{"formula": "HfGeN2O", "sg": "Cc, monoclinic", "case": "biaxially strained by -1.5% in the (001) plane", "xc": "HSE06", "lattice constant a [Å]": 10.02, "lattice constant b [Å]": 6.076, "lattice constant c [Å]": 5.481, "density [g/cm³]": 5.875, "mean distance to the nearest neighbour [Å]": 1.810, "shortest distance from O to its first shell of neighbours [Å]": 1.746}